Computed values

Q: What does optB88-vdW//rev-vdW-DF2 give for *CH3CH(CH3)CH3 → *CH3CH(CH2)CH3 + *H on Al3Ti(110) (Al-terminated) (remark: the same calculation in rev-vdW-DF2 missed its lab check)?
A: The activation energy from the adsorbed reactant is 1.74 eV and the apparent activation barrier, referenced to the gas-phase reactant is 1.32 eV.

Task: estimate the RPBE//rev-vdW-DF2 result for cyclo[CCH2CH2CHCHCH2CH2CH]* + * → cyclo[CCH2CH2CHCHCHCH2CH]* + H* over Rh(211).
Answer: activation energy from the adsorbed reactant 0.58 eV

Q: What does RPBE//rev-vdW-DF2 give for the reaction acac* → CH3C(O)CHC(CH2)O* + H* on Si-terminated PtSi(011) (axes b < a < c) (acac: acetylacetonate)?
A: The activation energy from the adsorbed reactant is 0.70 eV.

Task: estimate the r2SCAN+rVV10//rev-vdW-DF2 result for the loss of one H atom from adsorbed IrHCl2 to the Ir(111) surface, leaving IrCl2* and H* (remark: the same calculation in rev-vdW-DF2 missed its lab check).
Answer: activation energy from the adsorbed reactant 0.38 eV

Task: estimate the rev-vdW-DF2 result for splitting of CHOH* into CH* + OH* on the mixed aluminum/iridium-terminated IrAl(110) surface (remark: this method missed its lab check).
Answer: activation energy from the adsorbed reactant 0.45 eV

Q: What does optB88-vdW//rev-vdW-DF2 give for CHC(a) → CH(a) + C(a), RhAl(110), Al/Rh termination (remark: the same calculation in rev-vdW-DF2 missed its lab check)?
A: The activation energy from the adsorbed reactant is 2.20 eV.

Q: What does r2SCAN+rVV10//rev-vdW-DF2 give for H-H bond scission in adsorbed H2 to give 2 H* on Ru(0001) precovered by 11.8 O nm⁻² (surface cell area 1.02 nm²) (remark: the same calculation in rev-vdW-DF2 missed its lab check on clean surfaces' barriers; a stray imaginary mode, so a lower structure may lie near)?
A: The activation energy from the adsorbed reactant is 0.09 eV.

Task: estimate the rev-vdW-DF2 result for the reaction SiF2* → SiF* + F* on Si-terminated C54-TiSi2(111) precovered with 17.6 Si per nm² (1.36 nm² cell) (remark: this method missed its lab check on clean surfaces' barriers; the surface itself rearranges; the layer rearranges into a lower form than its reference; the layer has a lower arrangement that the search missed; the barrier may be far too high, as the path may not begin at the reactant's lowest pose; the search may have missed a lower arrangement of the layer).
Answer: activation energy from the adsorbed reactant 1.55 eV and transition-state energy relative to the separately adsorbed products 1.27 eV

Task: estimate the r2SCAN+rVV10//rev-vdW-DF2 result for the surface reaction CF3_ads → CF2_ads + F_ads on single-crystal Mo(110) (remark: the same calculation in rev-vdW-DF2 missed its lab check; further bonds break past the saddle).
Answer: activation energy from the adsorbed reactant 0.14 eV

Q: What does optB88-vdW//rev-vdW-DF2 give for the reaction Si2* → 2 Si* on Si-terminated tetragonal MoSi2(112) (remark: the same calculation in rev-vdW-DF2 missed its lab check; the surface itself rearranges; the saddle has no imaginary mode on a rigid slab)?
A: The activation energy from the adsorbed reactant is 0.27 eV.

Q: What does RPBE//rev-vdW-DF2 give for cyclo[CH(SiI)CHCHCHCH](ads) → C5H5(ads) + SiI(ads) over Si-terminated TaSi2 (10-12) (remark: only an estimate, as no saddle converged)?
A: The activation energy from the adsorbed reactant is 0.50 eV.

Task: estimate the RPBE//rev-vdW-DF2 result for the surface reaction CH3O_ads → HCHO_ads + H_ads on single-crystal Pt(111).
Answer: activation energy from the adsorbed reactant 0.12 eV

Task: estimate the rev-vdW-DF2 result for the surface reaction CH3NH_ads → CH3N_ads + H_ads on single-crystal Co(0001) (remark: this method missed its lab check).
Answer: activation energy from the adsorbed reactant 0.53 eV

Task: estimate the rev-vdW-DF2 result for the reaction Mo(NH)Cl* → Mo(HCl)N* on Mo/N-terminated β-Mo2N(001) (remark: this method missed its lab check; a lower path, on which other bonds change too, may exist; a much lower path may exist).
Answer: activation energy from the adsorbed reactant 3.12 eV

Task: estimate the RPBE//rev-vdW-DF2 result for the loss of one H atom from adsorbed Ti(NH3)Br4 to the N/Ti-terminated TiN(100) surface, leaving Ti(NH2)Br4* and H* (remark: a much lower path may exist).
Answer: activation energy from the adsorbed reactant 1.72 eV

Task: estimate the r2SCAN+rVV10//rev-vdW-DF2 result for the reaction Al(CH3)2(Cp)* → Al(CH3)(Cp)* + CH3* on Al-terminated θ-CuAl2(001) (remark: the same calculation in rev-vdW-DF2 missed its lab check).
Answer: activation energy from the adsorbed reactant 0.21 eV and apparent activation barrier, referenced to the gas-phase reactant -1.01 eV

Task: estimate the RPBE//rev-vdW-DF2 result for the reaction CH3CH2CH2CH(a) → CH3CH2CH2C(a) + H(a) on Al-terminated γ-TiAl(110).
Answer: activation energy from the adsorbed reactant 0.47 eV

Q: What does optB88-vdW//rev-vdW-DF2 give for the reaction CH3* → CH2* + H* on Al-terminated RuAl(100) precovered with 7.4 CH3 per nm² (surface cell area 1.07 nm²) (remark: the same calculation in rev-vdW-DF2 missed its lab check on clean surfaces' barriers; the layer rearranges into a higher form than its reference, and a lower one may exist)?
A: The activation energy from the adsorbed reactant is 1.61 eV.

Q: What does optB88-vdW//rev-vdW-DF2 give for the reaction Zr(cyclo[CCHCHCHCH])* → Zr* + cyclo[CCHCHCHCH]* on Si-terminated ZrSi2(021) (axes c < a < b) (remark: the same calculation in rev-vdW-DF2 missed its lab check)?
A: The activation energy from the adsorbed reactant is 2.29 eV.

Task: estimate the rev-vdW-DF2 result for the loss of one H atom from adsorbed CH2NH to the Co/Si-terminated CoSi(100) surface, leaving CH2N* and H* (remark: this method missed its lab check).
Answer: activation energy from the adsorbed reactant 1.41 eV and apparent activation barrier, referenced to the gas-phase reactant -0.57 eV

Q: What does RPBE//rev-vdW-DF2 give for *SiCl2 → *SiCl + *Cl on CoSi2(111) (Si-terminated)?
A: The activation energy from the adsorbed reactant is 0.77 eV and the apparent activation barrier, referenced to the gas-phase reactant is -0.83 eV.

Task: estimate the rev-vdW-DF2 result for *CH3C(O)CHC(CH2)O → *CH3CCHC(CH2)O + *O on NiSi2(111) (Si-terminated) (remark: this method missed its lab check).
Answer: activation energy from the adsorbed reactant 0.95 eV

Q: What does r2SCAN+rVV10//rev-vdW-DF2 give for the reaction cyclo[CH(Si)CHCHCHCH]* → (Cp)* + Si* on Ni-terminated δ-Ni2Si(100) (axes b < a < c) (remark: the same calculation in rev-vdW-DF2 missed its lab check)?
A: The activation energy from the adsorbed reactant is 0.78 eV.

Task: estimate the r2SCAN+rVV10//rev-vdW-DF2 result for the reaction Al(CH3CH(CH2)CH3)(acac)* → Al(acac)* + CH3CH(CH2)CH3* on Al/Co-terminated CoAl(110) (acac: acetylacetonate) (remark: the same calculation in rev-vdW-DF2 missed its lab check; the program warned about an electronic state; an earlier saddle may be higher; the slab's lower magnetic state isn't used).
Answer: activation energy from the adsorbed reactant 0.62 eV